Simulation summary

SrRu2O6 (space group P63/mcm) was studied in DFT (r2SCAN), where its formation energy from the elements equals -1.6 eV atom⁻¹.
Within SOGGA, IrRhCo10Ni2 (space group Pm, No. 6) (remark: doubtful: it includes the strain energy of another functional's geometry) is found to have a formation energy from the elements of 0.1 eV atom⁻¹.
Ba3CaTe4 (space group Cmmm, No. 65) was studied in PET-MAD-S 1.6 (machine-learned potential), where its formation energy from the elements equals -2.1 eV atom⁻¹.
Mo3WCr9 (space group R3m) was studied in PET-OMat-S (machine-learned potential), where its formation energy from the elements equals 0.1 eV atom⁻¹.
Within r2SCAN+SOC, Ta4SiSe8 (space group F-43m, No. 216) is found to have a formation energy from the elements of -0.8 eV atom⁻¹.
Within PET-OMat-S (machine-learned potential), HfZrIr6Ge8 (space group Cm) is found to have a formation energy from the elements of -0.4 eV atom⁻¹.
Pu2Pt (space group Pnma) was studied in DFT (r2SCAN) (remark: doubtful: it includes the strain energy of another functional's geometry), where its formation energy from the elements equals -0.7 eV atom⁻¹.
Sc6C2Bi3 (space group I4/mmm, No. 139) was studied in PET-OMat-S (machine-learned potential), where its formation energy from the elements equals -0.6 eV atom⁻¹.